{"compound": "PbLa2SnO6", "space_group": "R3, rhombohedral", "method": "MACE-MPA-0 (machine-learned potential)", "polycrystalline shear modulus in the Voigt-Reuss-Hill approximation [GPa]": 32.68, "VRH Young's modulus [GPa]": 88.46, "elastic modulus C11 [GPa]": 173.9, "elastic modulus C12 [GPa]": 107.3, "elastic modulus C13 [GPa]": 76.98, "elastic modulus C33 [GPa]": 99.47}
{"compound": "MgPbCdSnTe4", "space_group": "P2/m, monoclinic", "method": "SevenNet-0 (machine-learned potential)", "polycrystalline shear modulus in the Voigt-Reuss-Hill approximation [GPa]": 17.89, "VRH Young's modulus [GPa]": 47.22, "max. Γ phonon freq. (computed cell) [cm^-1]": 173.8, "excess enthalpy over a mechanical mixture of P2/m Pb2CdSnTe4 and P2/m Mg2CdSnTe4 [meV atom⁻¹]": 0.446, "polycrystalline Poisson's ratio ν (Hill average)": 0.320, "longitudinal acoustic velocity (polycrystalline average) [km s⁻¹]": 3.208}
{"compound": "BeZn5S6", "space_group": "P3m1, trigonal", "method": "PET-MAD-S 1.6 (machine-learned potential)", "polycrystalline shear modulus in the Voigt-Reuss-Hill approximation [GPa]": 36.35, "VRH Young's modulus [GPa]": 94.39, "elastic modulus C11 [GPa]": 126.4, "elastic modulus C12 [GPa]": 56.97, "elastic modulus C13 [GPa]": 44.26, "elastic modulus C33 [GPa]": 159.5}
{"compound": "PdAu7", "space_group": "Fm-3m, cubic", "method": "PET-OMAD-S (machine-learned potential)", "polycrystalline shear modulus in the Voigt-Reuss-Hill approximation [GPa]": 26.66, "VRH Young's modulus [GPa]": 75.95, "elastic modulus C11 [GPa]": 190.0, "elastic modulus C12 [GPa]": 156.3, "elastic modulus C44 [GPa]": 36.29, "polycrystalline Poisson's ratio ν (Hill average)": 0.424}
{"compound": "CsAuMnTe2", "space_group": "Cmme, orthorhombic", "method": "MACE-MPA-0 (machine-learned potential)", "remark": "not the ground state", "polycrystalline shear modulus in the Voigt-Reuss-Hill approximation [GPa]": 6.37, "VRH Young's modulus [GPa]": 16.81, "polycrystalline Poisson's ratio ν (Hill average)": 0.320, "longitudinal acoustic velocity (polycrystalline average) [km s⁻¹]": 2.032, "shear sound speed (polycrystalline) [km s⁻¹]": 1.045, "Debye temperature from elastic constants [K]": 105.1}
{"compound": "BaCaCO3F2", "space_group": "P63/mmc", "method": "SevenNet-0 (machine-learned potential)", "polycrystalline shear modulus in the Voigt-Reuss-Hill approximation [GPa]": 20.44, "VRH Young's modulus [GPa]": 53.83, "polycrystalline Poisson's ratio ν (Hill average)": 0.317, "longitudinal acoustic velocity (polycrystalline average) [km s⁻¹]": 4.351, "shear sound speed (polycrystalline) [km s⁻¹]": 2.253, "Debye temperature from elastic constants [K]": 310.1}
{"compound": "YScAu2Ge2", "space_group": "P3m1, trigonal", "method": "MACE-MPA-0 (machine-learned potential)", "polycrystalline shear modulus in the Voigt-Reuss-Hill approximation [GPa]": 39.31, "VRH Young's modulus [GPa]": 102.1, "elastic modulus C11 [GPa]": 148.8, "elastic modulus C12 [GPa]": 85.67, "elastic modulus C13 [GPa]": 51.12, "elastic modulus C33 [GPa]": 110.0}
{"compound": "Hg3PbSe4", "space_group": "P-43m, cubic", "method": "PET-OMAD-S (machine-learned potential)", "polycrystalline shear modulus in the Voigt-Reuss-Hill approximation [GPa]": 5.24, "VRH Young's modulus [GPa]": 15.14, "max. Γ phonon freq. (computed cell) [cm^-1]": 156.9, "excess enthalpy over a mechanical mixture of F-43m HgSe and F-43m PbSe [meV atom⁻¹]": 17.87, "polycrystalline Poisson's ratio ν (Hill average)": 0.444, "longitudinal acoustic velocity (polycrystalline average) [km s⁻¹]": 2.626}